First-principles data

gaseous GaMe(OiPr), name: isopropoxo(methyl)gallium by binary-encounter-Bethe (BEB) theory on G0W0 levels//ωB97X-D3(BJ) (remark: not checked against measurements) -> rate coefficient for ionization by electron impact (Maxwell–Boltzmann distribution, k_BT_e = 2 eV) 5.8e-16 m³/s, rate coefficient for ionization by electron impact (Maxwell–Boltzmann distribution, k_BT_e = 3 eV) 3.9e-15 m³/s, rate coefficient for ionization by electron impact (Maxwell–Boltzmann distribution, k_BT_e = 5 eV) 2.4e-14 m³/s, rate coefficient for ionization by electron impact (Maxwell–Boltzmann distribution, k_BT_e = 10 eV) 1.2e-13 m³/s
gaseous Zn(acac)2, name: bis(acetylacetonato)zinc by binary-encounter-Bethe (BEB) theory on G0W0 levels//ωB97X-D3(BJ) (remark: not checked against measurements) -> rate coefficient for ionization by electron impact (Maxwell–Boltzmann distribution, k_BT_e = 2 eV) 8.2e-16 m³/s, rate coefficient for ionization by electron impact (Maxwell–Boltzmann distribution, k_BT_e = 3 eV) 6.1e-15 m³/s, rate coefficient for ionization by electron impact (Maxwell–Boltzmann distribution, k_BT_e = 5 eV) 3.9e-14 m³/s, rate coefficient for ionization by electron impact (Maxwell–Boltzmann distribution, k_BT_e = 10 eV) 2.1e-13 m³/s
gaseous GaHF2, name: difluorohydridogallium by binary-encounter-Bethe (BEB) theory on G0W0 levels//ωB97X-D3(BJ) (remark: not checked against measurements) -> rate coefficient for ionization by electron impact (Maxwell–Boltzmann distribution, k_BT_e = 2 eV) 2.3e-17 m³/s, rate coefficient for ionization by electron impact (Maxwell–Boltzmann distribution, k_BT_e = 3 eV) 3.5e-16 m³/s, rate coefficient for ionization by electron impact (Maxwell–Boltzmann distribution, k_BT_e = 5 eV) 3.6e-15 m³/s, rate coefficient for ionization by electron impact (Maxwell–Boltzmann distribution, k_BT_e = 10 eV) 2.6e-14 m³/s
gaseous Si(OEt)4, name: tetraethoxysilane (TEOS) by binary-encounter-Bethe (BEB) theory on G0W0 levels//ωB97X-D3(BJ) (remark: not checked against measurements) -> rate coefficient for ionization by electron impact (Maxwell–Boltzmann distribution, k_BT_e = 2 eV) 4.7e-16 m³/s, rate coefficient for ionization by electron impact (Maxwell–Boltzmann distribution, k_BT_e = 3 eV) 4.7e-15 m³/s, rate coefficient for ionization by electron impact (Maxwell–Boltzmann distribution, k_BT_e = 5 eV) 3.6e-14 m³/s, rate coefficient for ionization by electron impact (Maxwell–Boltzmann distribution, k_BT_e = 10 eV) 2.1e-13 m³/s
gaseous La(NMe2)3, name: tris(dimethylamido)lanthanum by binary-encounter-Bethe (BEB) theory on Hartree-Fock orbitals with an ωB97M-V threshold (remark: not checked against measurements) -> rate coefficient for ionization by electron impact (Maxwell–Boltzmann distribution, k_BT_e = 2 eV) 1.4e-15 m³/s, rate coefficient for ionization by electron impact (Maxwell–Boltzmann distribution, k_BT_e = 3 eV) 8.4e-15 m³/s, rate coefficient for ionization by electron impact (Maxwell–Boltzmann distribution, k_BT_e = 5 eV) 4.5e-14 m³/s, rate coefficient for ionization by electron impact (Maxwell–Boltzmann distribution, k_BT_e = 10 eV) 2.1e-13 m³/s
gaseous SnClI2, name: chlorodiiodotin by binary-encounter-Bethe (BEB) theory on G0W0 levels//ωB97X-D3(BJ) (remark: not checked against measurements) -> rate coefficient for ionization by electron impact (Maxwell–Boltzmann distribution, k_BT_e = 2 eV) 9e-16 m³/s, rate coefficient for ionization by electron impact (Maxwell–Boltzmann distribution, k_BT_e = 3 eV) 6.6e-15 m³/s, rate coefficient for ionization by electron impact (Maxwell–Boltzmann distribution, k_BT_e = 5 eV) 3.8e-14 m³/s, rate coefficient for ionization by electron impact (Maxwell–Boltzmann distribution, k_BT_e = 10 eV) 1.7e-13 m³/s
gaseous MoCl4(NCMe)2, name: bis(acetonitrile)tetrachloromolybdenum by binary-encounter-Bethe (BEB) theory on G0W0 levels//ωB97X-D3(BJ) (remark: not checked against measurements) -> rate coefficient for ionization by electron impact (Maxwell–Boltzmann distribution, k_BT_e = 2 eV) 1.4e-15 m³/s, rate coefficient for ionization by electron impact (Maxwell–Boltzmann distribution, k_BT_e = 3 eV) 1e-14 m³/s, rate coefficient for ionization by electron impact (Maxwell–Boltzmann distribution, k_BT_e = 5 eV) 5.9e-14 m³/s, rate coefficient for ionization by electron impact (Maxwell–Boltzmann distribution, k_BT_e = 10 eV) 2.7e-13 m³/s
gaseous ZnF(acac), name: (acetylacetonato)fluorozinc by binary-encounter-Bethe (BEB) theory on G0W0 levels//ωB97X-D3(BJ) (remark: not checked against measurements) -> rate coefficient for ionization by electron impact (Maxwell–Boltzmann distribution, k_BT_e = 2 eV) 2.8e-16 m³/s, rate coefficient for ionization by electron impact (Maxwell–Boltzmann distribution, k_BT_e = 3 eV) 2.5e-15 m³/s, rate coefficient for ionization by electron impact (Maxwell–Boltzmann distribution, k_BT_e = 5 eV) 1.8e-14 m³/s, rate coefficient for ionization by electron impact (Maxwell–Boltzmann distribution, k_BT_e = 10 eV) 1e-13 m³/s
gaseous SnH3Br, name: bromotrihydridotin by binary-encounter-Bethe (BEB) theory on G0W0 levels//ωB97X-D3(BJ) (remark: not checked against measurements) -> rate coefficient for ionization by electron impact (Maxwell–Boltzmann distribution, k_BT_e = 2 eV) 3e-16 m³/s, rate coefficient for ionization by electron impact (Maxwell–Boltzmann distribution, k_BT_e = 3 eV) 2.6e-15 m³/s, rate coefficient for ionization by electron impact (Maxwell–Boltzmann distribution, k_BT_e = 5 eV) 1.7e-14 m³/s, rate coefficient for ionization by electron impact (Maxwell–Boltzmann distribution, k_BT_e = 10 eV) 8.1e-14 m³/s
gaseous ZrCpF3, name: (cyclopentadienyl)trifluorozirconium by binary-encounter-Bethe (BEB) theory on G0W0 levels//ωB97X-D3(BJ) (remark: not checked against measurements) -> rate coefficient for ionization by electron impact (Maxwell–Boltzmann distribution, k_BT_e = 2 eV) 2.9e-16 m³/s, rate coefficient for ionization by electron impact (Maxwell–Boltzmann distribution, k_BT_e = 3 eV) 2.5e-15 m³/s, rate coefficient for ionization by electron impact (Maxwell–Boltzmann distribution, k_BT_e = 5 eV) 1.8e-14 m³/s, rate coefficient for ionization by electron impact (Maxwell–Boltzmann distribution, k_BT_e = 10 eV) 1.1e-13 m³/s
gaseous SnCl3(OAc), name: (acetato)trichlorotin by binary-encounter-Bethe (BEB) theory on G0W0 levels//ωB97X-D3(BJ) (remark: not checked against measurements) -> rate coefficient for ionization by electron impact (Maxwell–Boltzmann distribution, k_BT_e = 2 eV) 2.8e-16 m³/s, rate coefficient for ionization by electron impact (Maxwell–Boltzmann distribution, k_BT_e = 3 eV) 2.9e-15 m³/s, rate coefficient for ionization by electron impact (Maxwell–Boltzmann distribution, k_BT_e = 5 eV) 2.3e-14 m³/s, rate coefficient for ionization by electron impact (Maxwell–Boltzmann distribution, k_BT_e = 10 eV) 1.3e-13 m³/s
gaseous SiF2Cl2, name: dichlorodifluorosilane by binary-encounter-Bethe (BEB) theory on G0W0 levels//ωB97X-D3(BJ) (remark: not checked against measurements) -> rate coefficient for ionization by electron impact (Maxwell–Boltzmann distribution, k_BT_e = 2 eV) 7.5e-17 m³/s, rate coefficient for ionization by electron impact (Maxwell–Boltzmann distribution, k_BT_e = 3 eV) 9.6e-16 m³/s, rate coefficient for ionization by electron impact (Maxwell–Boltzmann distribution, k_BT_e = 5 eV) 8.8e-15 m³/s, rate coefficient for ionization by electron impact (Maxwell–Boltzmann distribution, k_BT_e = 10 eV) 5.8e-14 m³/s
gaseous Sc(NH2)3, name: triamidoscandium by binary-encounter-Bethe (BEB) theory on G0W0 levels//ωB97X-D3(BJ) (remark: not checked against measurements) -> rate coefficient for ionization by electron impact (Maxwell–Boltzmann distribution, k_BT_e = 2 eV) 6e-16 m³/s, rate coefficient for ionization by electron impact (Maxwell–Boltzmann distribution, k_BT_e = 3 eV) 4.1e-15 m³/s, rate coefficient for ionization by electron impact (Maxwell–Boltzmann distribution, k_BT_e = 5 eV) 2.2e-14 m³/s, rate coefficient for ionization by electron impact (Maxwell–Boltzmann distribution, k_BT_e = 10 eV) 1e-13 m³/s
gaseous W(CO)(N2), name: carbonyl(dinitrogen)tungsten by binary-encounter-Bethe (BEB) theory on G0W0 levels//ωB97X-D3(BJ) (remark: not checked against measurements; a ground state's spin is unsure) -> rate coefficient for ionization by electron impact (Maxwell–Boltzmann distribution, k_BT_e = 2 eV) 1.9e-15 m³/s, rate coefficient for ionization by electron impact (Maxwell–Boltzmann distribution, k_BT_e = 3 eV) 8.7e-15 m³/s, rate coefficient for ionization by electron impact (Maxwell–Boltzmann distribution, k_BT_e = 5 eV) 3.5e-14 m³/s, rate coefficient for ionization by electron impact (Maxwell–Boltzmann distribution, k_BT_e = 10 eV) 1.3e-13 m³/s
gaseous SnF(hmds), name: (bis(trimethylsilyl)amido)fluorotin by binary-encounter-Bethe (BEB) theory on G0W0 levels//ωB97X-D3(BJ) (remark: not checked against measurements) -> rate coefficient for ionization by electron impact (Maxwell–Boltzmann distribution, k_BT_e = 2 eV) 8e-16 m³/s, rate coefficient for ionization by electron impact (Maxwell–Boltzmann distribution, k_BT_e = 3 eV) 6.7e-15 m³/s, rate coefficient for ionization by electron impact (Maxwell–Boltzmann distribution, k_BT_e = 5 eV) 4.5e-14 m³/s, rate coefficient for ionization by electron impact (Maxwell–Boltzmann distribution, k_BT_e = 10 eV) 2.3e-13 m³/s
gaseous AlMe2(vinyl), name: dimethyl(vinyl)aluminium by binary-encounter-Bethe (BEB) theory on Hartree-Fock orbitals with an ωB97M-V threshold (remark: not checked against measurements) -> rate coefficient for ionization by electron impact (Maxwell–Boltzmann distribution, k_BT_e = 2 eV) 3.9e-16 m³/s
gaseous RuHCl, name: chlorohydridoruthenium by binary-encounter-Bethe (BEB) theory on G0W0 levels//ωB97X-D3(BJ) (remark: not checked against measurements; a ground state's spin is unsure) -> rate coefficient for ionization by electron impact (Maxwell–Boltzmann distribution, k_BT_e = 2 eV) 3.1e-16 m³/s, rate coefficient for ionization by electron impact (Maxwell–Boltzmann distribution, k_BT_e = 3 eV) 2.6e-15 m³/s, rate coefficient for ionization by electron impact (Maxwell–Boltzmann distribution, k_BT_e = 5 eV) 1.6e-14 m³/s, rate coefficient for ionization by electron impact (Maxwell–Boltzmann distribution, k_BT_e = 10 eV) 7.6e-14 m³/s
gaseous SnH(vinyl), name: hydrido(vinyl)tin by binary-encounter-Bethe (BEB) theory on G0W0 levels//ωB97X-D3(BJ) (remark: not checked against measurements) -> rate coefficient for ionization by electron impact (Maxwell–Boltzmann distribution, k_BT_e = 2 eV) 6.8e-16 m³/s, rate coefficient for ionization by electron impact (Maxwell–Boltzmann distribution, k_BT_e = 3 eV) 4.3e-15 m³/s, rate coefficient for ionization by electron impact (Maxwell–Boltzmann distribution, k_BT_e = 5 eV) 2.2e-14 m³/s, rate coefficient for ionization by electron impact (Maxwell–Boltzmann distribution, k_BT_e = 10 eV) 9.3e-14 m³/s
gaseous HfF4(OH2), name: aquatetrafluorohafnium by binary-encounter-Bethe (BEB) theory on G0W0 levels//ωB97X-D3(BJ) (remark: not checked against measurements) -> rate coefficient for ionization by electron impact (Maxwell–Boltzmann distribution, k_BT_e = 2 eV) 3.6e-17 m³/s, rate coefficient for ionization by electron impact (Maxwell–Boltzmann distribution, k_BT_e = 3 eV) 5.8e-16 m³/s, rate coefficient for ionization by electron impact (Maxwell–Boltzmann distribution, k_BT_e = 5 eV) 6.4e-15 m³/s, rate coefficient for ionization by electron impact (Maxwell–Boltzmann distribution, k_BT_e = 10 eV) 4.8e-14 m³/s
gaseous TiCp2Me, name: bis(cyclopentadienyl)(methyl)titanium by binary-encounter-Bethe (BEB) theory on Hartree-Fock orbitals with an ωB97M-V threshold (remark: not checked against measurements) -> rate coefficient for ionization by electron impact (Maxwell–Boltzmann distribution, k_BT_e = 2 eV) 1.4e-15 m³/s, rate coefficient for ionization by electron impact (Maxwell–Boltzmann distribution, k_BT_e = 3 eV) 8.4e-15 m³/s, rate coefficient for ionization by electron impact (Maxwell–Boltzmann distribution, k_BT_e = 5 eV) 4.5e-14 m³/s
gaseous La(NEtMe)2(OH), name: bis(ethylmethylamido)(hydroxo)lanthanum by binary-encounter-Bethe (BEB) theory on G0W0 levels//ωB97X-D3(BJ) (remark: not checked against measurements) -> rate coefficient for ionization by electron impact (Maxwell–Boltzmann distribution, k_BT_e = 2 eV) 1.7e-15 m³/s, rate coefficient for ionization by electron impact (Maxwell–Boltzmann distribution, k_BT_e = 3 eV) 1e-14 m³/s, rate coefficient for ionization by electron impact (Maxwell–Boltzmann distribution, k_BT_e = 5 eV) 5.3e-14 m³/s, rate coefficient for ionization by electron impact (Maxwell–Boltzmann distribution, k_BT_e = 10 eV) 2.4e-13 m³/s
gaseous WOBr, name: bromooxotungsten by binary-encounter-Bethe (BEB) theory on G0W0 levels//ωB97X-D3(BJ) (remark: not checked against measurements) -> rate coefficient for ionization by electron impact (Maxwell–Boltzmann distribution, k_BT_e = 2 eV) 4.1e-16 m³/s, rate coefficient for ionization by electron impact (Maxwell–Boltzmann distribution, k_BT_e = 3 eV) 3.1e-15 m³/s, rate coefficient for ionization by electron impact (Maxwell–Boltzmann distribution, k_BT_e = 5 eV) 1.9e-14 m³/s, rate coefficient for ionization by electron impact (Maxwell–Boltzmann distribution, k_BT_e = 10 eV) 8.7e-14 m³/s
gaseous BMe2(NHMe), name: dimethyl(methylamino)borane by binary-encounter-Bethe (BEB) theory on G0W0 levels//ωB97X-D3(BJ) (remark: not checked against measurements) -> rate coefficient for ionization by electron impact (Maxwell–Boltzmann distribution, k_BT_e = 2 eV) 2.6e-16 m³/s, rate coefficient for ionization by electron impact (Maxwell–Boltzmann distribution, k_BT_e = 3 eV) 2.4e-15 m³/s, rate coefficient for ionization by electron impact (Maxwell–Boltzmann distribution, k_BT_e = 5 eV) 1.7e-14 m³/s, rate coefficient for ionization by electron impact (Maxwell–Boltzmann distribution, k_BT_e = 10 eV) 9.5e-14 m³/s
gaseous GaMe3(CO), name: carbonyltrimethylgallium by binary-encounter-Bethe (BEB) theory on G0W0 levels//ωB97X-D3(BJ) (remark: not checked against measurements) -> rate coefficient for ionization by electron impact (Maxwell–Boltzmann distribution, k_BT_e = 2 eV) 3.8e-16 m³/s, rate coefficient for ionization by electron impact (Maxwell–Boltzmann distribution, k_BT_e = 3 eV) 3.1e-15 m³/s, rate coefficient for ionization by electron impact (Maxwell–Boltzmann distribution, k_BT_e = 5 eV) 2e-14 m³/s, rate coefficient for ionization by electron impact (Maxwell–Boltzmann distribution, k_BT_e = 10 eV) 1.1e-13 m³/s